## La<sub>8</sub>Zn<sub>2</sub>Si (C2/m, #12)
r²SCAN results
EFG V<sub>zz</sub> (Zn): -2.30 ×10²¹ V/m²
EFG asymmetry parameter η at the Zn site: 0.69
magnitude of C<sub>Q</sub>(Zn): 6.77 MHz
frequency of the uppermost Zn NQR line: 1.88 MHz
EFG V<sub>zz</sub> (Si): 2.48 ×10²¹ V/m²
EFG asymmetry parameter η at the Si site: 0.51

## BaCu<sub>3</sub>S<sub>3</sub> (R-3, #148)
r²SCAN results
EFG V<sub>zz</sub> (Ba): -12.2 ×10²¹ V/m²
EFG asymmetry parameter η at the Ba site: 0.00
magnitude of C<sub>Q</sub>(Ba): 69.8 MHz
frequency of the uppermost Ba NQR line: 34.9 MHz
EFG V<sub>zz</sub> (Cu): 1.38 ×10²¹ V/m²
EFG asymmetry parameter η at the Cu site: 0.20

## YW<sub>2</sub>Fe<sub>10</sub> (Immm, #71)
r²SCAN results
EFG V<sub>zz</sub> (Y): -1.02 ×10²¹ V/m²
EFG asymmetry parameter η at the Y site: 0.87
EFG V<sub>zz</sub> (W): -8.36 ×10²¹ V/m²
EFG asymmetry parameter η at the W site: 0.31

## La<sub>2</sub>Cu<sub>3</sub>AgAs<sub>4</sub> (P-4m2, #115)
r²SCAN results
EFG V<sub>zz</sub> (La): 0.72 ×10²¹ V/m²
EFG asymmetry parameter η at the La site: 0.08
magnitude of C<sub>Q</sub>(La): 3.59 MHz
frequency of the uppermost La NQR line: 0.770 MHz
EFG V<sub>zz</sub> (Ag): -0.32 ×10²¹ V/m²
EFG asymmetry parameter η at the Ag site: 0.00

## Hg<sub>3</sub>SiS<sub>2</sub>F<sub>6</sub> (P-3m1, #164)
r2SCAN+rVV10 results
EFG V<sub>zz</sub> (F): 11.6 ×10²¹ V/m²
EFG asymmetry parameter η at the F site: 0.24

## C<sub>9</sub>H<sub>12</sub>ClCuN<sub>5</sub>O<sub>6</sub> (P-1, #2)
r2SCAN+rVV10 results
EFG V<sub>zz</sub> (Cl): 34.4 ×10²¹ V/m²
EFG asymmetry parameter η at the Cl site: 0.20
magnitude of C<sub>Q</sub>(Cl): 67.9 MHz
frequency of the uppermost Cl NQR line: 34.2 MHz

## TiVMoMn (P4mm, #99)
r²SCAN results
EFG V<sub>zz</sub> (Ti): 0.25 ×10²¹ V/m²
EFG asymmetry parameter η at the Ti site: 0.00
magnitude of C<sub>Q</sub>(Ti): 1.52 MHz
frequency of the uppermost Ti NQR line: 0.326 MHz
EFG V<sub>zz</sub> (V): 0.11 ×10²¹ V/m²
EFG asymmetry parameter η at the V site: 0.00

## Ca<sub>5</sub>Ga<sub>2</sub>Ge<sub>5</sub> (C2/m, #12)
r²SCAN results
EFG V<sub>zz</sub> (Ga): 4.60 ×10²¹ V/m²
EFG asymmetry parameter η at the Ga site: 0.57
magnitude of C<sub>Q</sub>(Ga): 19.0 MHz
frequency of the uppermost Ga NQR line: 10.0 MHz

## YCo<sub>4</sub>Sb<sub>2</sub> (P4<sub>2</sub>/mnm, #136)
r²SCAN results
EFG V<sub>zz</sub> (Y): 2.82 ×10²¹ V/m²
EFG asymmetry parameter η at the Y site: 0.47
EFG V<sub>zz</sub> (Co): 2.49 ×10²¹ V/m²
EFG asymmetry parameter η at the Co site: 0.55
magnitude of C<sub>Q</sub>(Co): 25.3 MHz
frequency of the uppermost Co NQR line: 5.24 MHz

## Hf<sub>2</sub>Fe<sub>3</sub>Ru (P6<sub>3</sub>/mmc, #194)
r²SCAN results
EFG V<sub>zz</sub> (Hf): 1.27 ×10²¹ V/m²
EFG asymmetry parameter η at the Hf site: 0.00
magnitude of C<sub>Q</sub>(Hf): 104 MHz
frequency of the uppermost Hf NQR line: 22.2 MHz
EFG V<sub>zz</sub> (Fe): -3.53 ×10²¹ V/m²
EFG asymmetry parameter η at the Fe site: 0.59

## Hf<sub>3</sub>Co<sub>8</sub>Ni (R3m, #160)
r²SCAN results
EFG V<sub>zz</sub> (Ni): -0.29 ×10²¹ V/m²
EFG asymmetry parameter η at the Ni site: 0.00
magnitude of C<sub>Q</sub>(Ni): 1.12 MHz
frequency of the uppermost Ni NQR line: 0.559 MHz

## Tb<sub>2</sub>ReB<sub>6</sub> (Pbam, #55)
r²SCAN results
EFG V<sub>zz</sub> (Re): 10.5 ×10²¹ V/m²
EFG asymmetry parameter η at the Re site: 0.33
magnitude of C<sub>Q</sub>(Re): 495 MHz
frequency of the uppermost Re NQR line: 145 MHz

## In<sub>2</sub>Sn (C2/m, #12)
r²SCAN results
EFG V<sub>zz</sub> (Sn): -5.37 ×10²¹ V/m²
EFG asymmetry parameter η at the Sn site: 0.51

## Ba4Ga6O12S (I-43m)
r²SCAN results
EFG V<sub>zz</sub> (Ba): -0.20 ×10²¹ V/m²
EFG asymmetry parameter η at the Ba site: 0.00
magnitude of C<sub>Q</sub>(Ba): 1.16 MHz
frequency of the uppermost Ba NQR line: 0.581 MHz
EFG V<sub>zz</sub> (Ga): 3.93 ×10²¹ V/m²
EFG asymmetry parameter η at the Ga site: 0.00

## C26H8F2N4S4 (P-1)
r2SCAN+rVV10 results
EFG V<sub>zz</sub> (F): 27.5 ×10²¹ V/m²
EFG asymmetry parameter η at the F site: 0.19

## LaCoGe (Pnma)
r²SCAN results
EFG V<sub>zz</sub> (La): -12.5 ×10²¹ V/m²
EFG asymmetry parameter η at the La site: 0.85
magnitude of C<sub>Q</sub>(La): 62.2 MHz
frequency of the uppermost La NQR line: 12.3 MHz
EFG V<sub>zz</sub> (Co): 4.42 ×10²¹ V/m²
EFG asymmetry parameter η at the Co site: 0.51

## YBiTe (I4/mmm)
r2SCAN+rVV10 results
EFG V<sub>zz</sub> (Y): -0.53 ×10²¹ V/m²
EFG asymmetry parameter η at the Y site: 0.00
EFG V<sub>zz</sub> (Bi): -87.6 ×10²¹ V/m²
EFG asymmetry parameter η at the Bi site: 0.24
magnitude of C<sub>Q</sub>(Bi): 894 MHz
frequency of the uppermost Bi NQR line: 148 MHz

## DyTiSi (P4/nmm, #129)
r²SCAN results
EFG V<sub>zz</sub> (Ti): -0.96 ×10²¹ V/m²
EFG asymmetry parameter η at the Ti site: 0.16
magnitude of C<sub>Q</sub>(Ti): 5.73 MHz
frequency of the uppermost Ti NQR line: 1.23 MHz
EFG V<sub>zz</sub> (Si): 0.58 ×10²¹ V/m²
EFG asymmetry parameter η at the Si site: 0.00

## Na2PtIr2S6 (C2/m)
r²SCAN results
EFG V<sub>zz</sub> (Na): -0.113 ×10²¹ V/m²
EFG asymmetry parameter η at the Na site: 0.30
magnitude of C<sub>Q</sub>(Na): 0.284 MHz
frequency of the uppermost Na NQR line: 0.144 MHz

## Sc<sub>6</sub>C<sub>3</sub>Se<sub>2</sub> (C2/m, #12)
r²SCAN results
EFG V<sub>zz</sub> (Se): 1.47 ×10²¹ V/m²
EFG asymmetry parameter η at the Se site: 0.03

## Mg<sub>2</sub>Pt<sub>4</sub>CuSi<sub>3</sub> (P-4m2, #115)
r²SCAN results
EFG V<sub>zz</sub> (Mg): 2.36 ×10²¹ V/m²
EFG asymmetry parameter η at the Mg site: 0.13
magnitude of C<sub>Q</sub>(Mg): 11.4 MHz
frequency of the uppermost Mg NQR line: 3.40 MHz
EFG V<sub>zz</sub> (Cu): -2.64 ×10²¹ V/m²
EFG asymmetry parameter η at the Cu site: 0.00

## K<sub>2</sub>Zn<sub>5</sub>P<sub>4</sub> (Cmcm, #63)
r²SCAN results
EFG V<sub>zz</sub> (K): 1.67 ×10²¹ V/m²
EFG asymmetry parameter η at the K site: 0.47
magnitude of C<sub>Q</sub>(K): 2.43 MHz
frequency of the uppermost K NQR line: 1.26 MHz

## HfPd8In2 (C2/m)
r²SCAN results
EFG V<sub>zz</sub> (Hf): 1.21 ×10²¹ V/m²
EFG asymmetry parameter η at the Hf site: 0.70
magnitude of C<sub>Q</sub>(Hf): 98.9 MHz
frequency of the uppermost Hf NQR line: 20.1 MHz
EFG V<sub>zz</sub> (In): -4.69 ×10²¹ V/m²
EFG asymmetry parameter η at the In site: 0.31

## YAu<sub>2</sub>Zn<sub>2</sub> (I4/mmm, #139)
r²SCAN results
EFG V<sub>zz</sub> (Y): 7.36 ×10²¹ V/m²
EFG asymmetry parameter η at the Y site: 0.00
EFG V<sub>zz</sub> (Zn): -3.21 ×10²¹ V/m²
EFG asymmetry parameter η at the Zn site: 0.00
magnitude of C<sub>Q</sub>(Zn): 9.48 MHz
frequency of the uppermost Zn NQR line: 2.84 MHz